Simulation summary

compound	space group	case	method	ΔE$_{rxn}$ for hydrolytic decomposition yielding HF [eV per H₂O]
Hf$_3$TiGe$_7$TcF$_{32}$	Cm	anion: F	r2SCAN+rVV10	0.05